Computed values

With the study of a defect (r²SCAN, along one configuration coordinate), we obtain for the point defect Fe_Si in 24R-SiC a full width at half height of the defect luminescence band at 300 K of 0.39 eV and a Huang-Rhys factor of the defect of 3.1.